DFT results

crystal; space group; functional; remark; result
WB2(0001)/NiBr2(0001) interface; -; r2SCAN+rVV10; this method failed a lab check: work of separation; work of separation 1.24 J/m²
BaWO4(101)/SrMg2As2(10-11) heterojunction; -; r2SCAN+rVV10 with HSE06 band edges; -; "valence offset (film less substrate) -4.07 eV; conduction offset (film less substrate) 0.291 eV"
SiO2(101) [P4_12_12]/Si2N2O(010) heterojunction; -; r2SCAN+rVV10 with HSE06 band edges; -; "valence offset (film less substrate) -1.69 eV; conduction offset (film less substrate) -0.782 eV"
ZrO2 with a Ti3Y metal gate; -; r2SCAN with HSE06 band edges; "a learned potential made the glass; doubtful"; hole barrier 4.32 eV
Bi4Mg5Ca; #164; DFT-r2SCAN; -; "energy given off on taking up solid Mg 0.00 eV per Mg atom; mass that the first step takes up as Mg 0.0 %"
Ga2Te5(121)/ZnTe(100) interface; -; r2SCAN+rVV10; -; "work of separation 0.370 J/m²; shortest distance across 2.62 Å; interface dipole 0.0271 eV"
CoSi(100)/Ag2BaGeS4(001) interface; -; r2SCAN+rVV10; this method failed a lab check: work of separation; work of separation 1.08 J/m²
Sc2S3(001)/Gd3NbO7(100) interface; -; r2SCAN+rVV10; -; "work of separation 2.21 J/m²; shortest distance across 2.02 Å; interface dipole 3.22 eV"
hexagonal BN(0001) covered by IrGe(001); -; r2SCAN+rVV10 with HSE06 band edges; this method failed a lab check: a barrier's change between two metals on one substrate; "electron barrier 3.01 eV; hole barrier 2.51 eV"
Al0.6875Ga0.3125As–GaAs heterointerface, pseudomorphic on GaAs(001); -; HSE06 with spin–orbit coupling; -; "electron barrier from the first layer into the second -0.252 eV; hole barrier from the first layer into the second -0.398 eV; calculated first layer's gap 1.95 eV; calculated second layer's gap 1.30 eV"
Cu(100)/Dy2O3(110) interface; -; r2SCAN+rVV10; this method failed a lab check: work of separation; work of separation 1.27 J/m²
Pnma BiCuS2(001) on Fd-3m Si(100); -; r2SCAN+rVV10; -; shortest distance across 2.29 Å
Cu15Si4(100)/LaP(100) interface; -; r2SCAN+rVV10; this method failed a lab check: work of separation; work of separation 1.78 J/m²
LaBO3(101) covered by Ag(111), coincidence cell 3; -; r2SCAN+rVV10 with HSE06 band edges; this method failed a lab check: a barrier's change between two metals on one substrate; "electron barrier 3.39 eV; hole barrier 3.34 eV"
Cr(100)/PbClF(001) interface; -; r2SCAN+rVV10; this method failed a lab check: work of separation; work of separation 0.800 J/m²
Rh(001) on PbF2(110) (fluorite structure); -; r2SCAN+rVV10; -; spacing 2.16 Å
MoPt on amorphous Al2O3; -; DFT-r2SCAN; "a learned potential made the glass; this method failed a lab check: effective work function on HfO₂"; effective work function 4.65 eV
Sb(01-15)/orthorhombic CaSnO3(010) interface; -; r2SCAN+rVV10; -; "shortest distance across 2.10 Å; interface dipole -0.391 eV"
P63/mmc Mg(10-10) on I4/mmm Ba4As2O(001); -; r2SCAN+rVV10; this method failed a lab check: work of separation; work of separation 0.972 J/m²
ZnAl2O4(110) covered by ZrTe3(001); -; r2SCAN+rVV10 with HSE06 band edges; this method failed a lab check: a barrier's change between two metals on one substrate; "electron barrier 3.08 eV; hole barrier 2.96 eV"
In0.8125Ga0.1875As–In0.25Al0.1875Ga0.5625Sb heterointerface, pseudomorphic on In0.8125Ga0.1875As(001); -; HSE06 with spin–orbit coupling; -; "electron barrier from the first layer into the second 1.07 eV; hole barrier from the first layer into the second -0.721 eV; calculated first layer's gap 0.396 eV; calculated second layer's gap 0.740 eV"
orthorhombic CaSnO3(100)/La2Zr2O7(110) heterojunction; -; r2SCAN+rVV10 with HSE06 band edges; -; "valence offset (film less substrate) -0.702 eV; conduction offset (film less substrate) -2.04 eV"
Sn(100)/TaRu(101) interface, coincidence cell 3; -; r2SCAN+rVV10; -; "work of separation 2.72 J/m²; shortest distance across 2.79 Å; contact potential -0.696 eV"
P63/mmc C(0001) on P41212 SiO2(101); -; r2SCAN+rVV10 with HSE06 band edges; this method failed a lab check: a barrier's change between two metals on one substrate; "electron barrier 2.03 eV; hole barrier 5.52 eV"